DFT results

Calculations on Ir3Si (I4/mcm) (biaxially strained by -3% in the (110) plane) with GGA-PBEsol (remark: doubtful: the average over energy may be far from the value at the Fermi level itself, and can even change the other way) yield a density of states within about 0.2 eV of the Fermi energy of 0.593 states/eV per atom.
Calculations on Fe2CoPdNi4 (P4/mmm) (at the lattice parameters of Fe2PtPdNi4) with GGA-PBEsol yield a density of states within about 0.2 eV of the Fermi energy of 0.855 states/eV per atom, a spin polarization near EF of -63.85 %, a maximum site-projected spin moment of 3.032 μ_B, an E_MAE (easy axis > 0) of 0.015 meV atom⁻¹, a uniaxial magnetocrystalline anisotropy constant Ku (positive for easy axis) of 0.207 MJ/m³ and an orbital magnetic moment of the most magnetic element of 0.064 μ_B.
Calculations on HfInS2 (R-3m) with r2SCAN+rVV10 yield a density of states within about 0.2 eV of the Fermi energy of 0.380 states/eV per atom and a mean magnitude of the group velocity on the Fermi surface of 6.385 10⁵ m/s.
With WC, we obtain for Rb2Sc2As2S (I4/mmm) a density of states within about 0.2 eV of the Fermi energy of 0.319 states/eV per atom.
With r²SCAN, we obtain for La5SbBi4 (I4/m) a density of states within about 0.2 eV of the Fermi energy of 0.074 states/eV per atom.
Calculations on rhombohedral LaCuO3 with r²SCAN yield a density of states within about 0.2 eV of the Fermi energy of 0.258 states/eV per atom.
Calculations on ordered Cd0.25Hg0.5Zn0.25Te (R3m) (at the lattice parameters of PbHg2ZnTe4) with DFT-LDA yield a density of states within about 0.2 eV of the Fermi energy of 0.533 states/eV per atom.
Calculations on Pd2Se3 (R-3m) (under an applied pressure of 2 GPa) with rVV10 yield a density of states within about 0.2 eV of the Fermi energy of 0.568 states/eV per atom.
Calculations on TaAu5 (P4/mmm) with TM yield a density of states within about 0.2 eV of the Fermi energy of 0.455 states/eV per atom.
With HSE, we obtain for V5Mo4 (P-3m1) a density of states within about 0.2 eV of the Fermi energy of 0.717 states/eV per atom.
Calculations on Co3Pt3Cu (Cm) with HSEsol (remark: doubtful: the run may have ended in a false, metastable or unconverged electronic or spin state) yield a density of states within about 0.2 eV of the Fermi energy of 0.315 states/eV per atom, a spin polarization near EF of -22.12 % and a maximum site-projected spin moment of 2.272 μ_B.
With r2SCAN+rVV10, we obtain for NbPtSTe3 (P3m1) a density of states within about 0.2 eV of the Fermi energy of 0.701 states/eV per atom.
With HISS, we obtain for MnFeZn4 (Immm) a density of states within about 0.2 eV of the Fermi energy of 0.187 states/eV per atom, a spin polarization near EF of -18.61 % and a maximum site-projected spin moment of 4.167 μ_B.
With GGA-PBEsol, we obtain for Hf2CoCu3Al2 (P3m1) a density of states within about 0.2 eV of the Fermi energy of 0.530 states/eV per atom.
Calculations on Zr3TaSi2 (P-3m1) with SG4 yield a density of states within about 0.2 eV of the Fermi energy of 0.634 states/eV per atom.
With rev-vdW-DF2, we obtain for HfTaSnTe6 (P3m1) (+1% uniaxial strain along [11-20]) a density of states within about 0.2 eV of the Fermi energy of 0.593 states/eV per atom, an E(ε) − E(0) of 0.493 meV atom⁻¹ and a uniaxial stress (tension positive) of 0.575 GPa.
With r²SCAN, we obtain for La4O3 (I4/mmm) a density of states within about 0.2 eV of the Fermi energy of 0.668 states/eV per atom.
With GGA-PBEsol, we obtain for Hg7Al (Fm-3m) a density of states within about 0.2 eV of the Fermi energy of 0.330 states/eV per atom.
Calculations on W2Ru5Ir (Amm2) with GGA-PBEsol yield a density of states within about 0.2 eV of the Fermi energy of 0.856 states/eV per atom, a G_VRH of 201.9 GPa, a VRH Young's modulus of 507.9 GPa, a Poisson's ratio (Voigt–Reuss–Hill average) of 0.258, a vL (polycrystal) of 6.245 km/s and a shear sound speed (polycrystalline) of 3.566 km/s.
Calculations on LaLuCu2O5 (Cm) (+1.2% uniaxial strain along [010]) with GGA-PBEsol yield a density of states within about 0.2 eV of the Fermi energy of 0.303 states/eV per atom, an E(ε) − E(0) of 0.871 meV atom⁻¹ and a uniaxial stress (tension positive) of 2.066 GPa.
With DFT-LDA, we obtain for ZrMo2Se4Te2 (Cm) (biaxially strained by +1.5% in the (010) plane) a density of states within about 0.2 eV of the Fermi energy of 0.487 states/eV per atom.
Calculations on Hf2Ru3N5 (I4/mmm) with GGA-PBEsol yield a density of states within about 0.2 eV of the Fermi energy of 0.609 states/eV per atom and a spin polarization near EF of 3.57 %.
Calculations on HfFeBC (P4/nmm) (+1.5% biaxial strain in the (001) plane) with DFT-LDA (remark: not the ground state) yield a density of states within about 0.2 eV of the Fermi energy of 0.406 states/eV per atom, a spin polarization near EF of -46.18 % and a maximum site-projected spin moment of 1.243 μ_B.
With DFT-LDA, we obtain for MgIrRuCoC (Pmmm) a density of states within about 0.2 eV of the Fermi energy of 0.717 states/eV per atom, a G_VRH of 144.3 GPa, a VRH Young's modulus of 363.9 GPa, a Poisson's ratio (Voigt–Reuss–Hill average) of 0.261, a vL (polycrystal) of 6.436 km/s and a shear sound speed (polycrystalline) of 3.659 km/s.